{"formula": "tetragonal Ti2Tl", "sg": "I4/mmm", "xc": "HISS", "density of electronic states g(E) within roughly 0.2 eV on either side of the Fermi level [states/eV per atom]": 0.575, "mean Fermi speed [10⁵ m/s]": 3.843}
{"formula": "trigonal Bi3Sb2Se", "sg": "P-3m1", "case": "at the lattice parameters of Bi3Sb2Te", "xc": "DFT-PBEsol", "density of electronic states g(E) within roughly 0.2 eV on either side of the Fermi level [states/eV per atom]": 0.651}